r2SCAN+rVV10 shifted to the HSE06 gap gives C$_{14}$H$_{19}$NO$_{3}$S (P$\bar{1}$) a refractive index in the long-wavelength limit of 1.72, an ion-clamped dielectric constant of 2.95, a real part of the complex refractive index at 589 nm of 1.75, a birefringence in the long-wavelength limit of 0.192, an optical birefringence at 589 nm of 0.215 and a ν$_{d}$ of 34.
r2SCAN shifted to the HSE06 gap gives Rb2PbO3 (Cmc21) a refractive index in the long-wavelength limit of 1.88, an ion-clamped dielectric constant of 3.53, a real part of the complex refractive index at 589 nm of 1.97, a birefringence in the long-wavelength limit of 0.061, an optical birefringence at 589 nm of 0.085 and a ν$_{d}$ of 10.
r2SCAN+rVV10 shifted to the HSE06 gap gives C$_{5}$H$_{12}$AlN (P2$_{1}$/c) a refractive index in the long-wavelength limit of 1.61, an ion-clamped dielectric constant of 2.58, a real part of the complex refractive index at 589 nm of 1.62, a birefringence in the long-wavelength limit of 0.015, an optical birefringence at 589 nm of 0.017 and a ν$_{d}$ of 53.
r2SCAN shifted to the HSE06 gap gives Hf$_{2}$CuNaSe$_{5}$ (Cmcm) a refractive index in the long-wavelength limit of 2.85, an ion-clamped dielectric constant of 8.14, a real part of the complex refractive index at 589 nm of 3.29, a birefringence in the long-wavelength limit of 0.428, an optical birefringence at 589 nm of 0.693 and a direct-transition absorption onset at α = 1 × 10⁴ cm⁻¹ of 1.72 eV.
r2SCAN shifted to the HSE06 gap gives double perovskite OsYSr$_{2}$O$_{6}$ a refractive index in the long-wavelength limit of 2.13, an ion-clamped dielectric constant of 4.56, a real part of the complex refractive index at 589 nm of 2.26, a birefringence in the long-wavelength limit of 0.038, an optical birefringence at 589 nm of 0.080 and a direct-transition absorption onset at α = 1 × 10⁴ cm⁻¹ of 2.80 eV.
r2SCAN shifted to the HSE06 gap predicts that ZnBaSiO$_{4}$ (P6$_{3}$) has a refractive index in the long-wavelength limit of 1.70, an ion-clamped dielectric constant of 2.89, a real part of the complex refractive index at 589 nm of 1.72, a birefringence in the long-wavelength limit of 0.014, an optical birefringence at 589 nm of 0.015 and a ν$_{d}$ of 57.
r2SCAN+rVV10 shifted to the HSE06 gap predicts that K2PbPaS4 (P2/m) has a refractive index in the long-wavelength limit of 2.22, an ion-clamped dielectric constant of 4.94, a real part of the complex refractive index at 589 nm of 2.33, a birefringence in the long-wavelength limit of 0.191, an optical birefringence at 589 nm of 0.229 and a direct-transition absorption onset at α = 1 × 10⁴ cm⁻¹ of 2.69 eV.
r2SCAN+rVV10 shifted to the HSE06 gap gives Ba$_{2}$LiAs$_{2}$ (C2/m) a refractive index in the long-wavelength limit of 3.02, an ion-clamped dielectric constant of 9.11, a real part of the complex refractive index at 589 nm of 3.83, a birefringence in the long-wavelength limit of 0.215, an optical birefringence at 589 nm of 0.905 and a direct-transition absorption onset at α = 1 × 10⁴ cm⁻¹ of 1.47 eV.